Computed values

compound & symmetry & case & theory & net Bader charge on N in the ground state [e] & Δq$_{Bader}$(N) relative to the pristine bulk [e] \\
\hline
β-Si3N4 & P63/m & Si on N's site next to interstitial O, charge -3, on the N site with 3 Si at 1.73 to 1.74 Å, atom: N with 3 Si at 1.67 to 1.88 Å, 2.8 Å from the defect & r²SCAN & -2.29 & 0.02 \\